Mg6PtAg2 in P-3m1 by DFT-PBEsol -> formation energy -0.29 eV/atom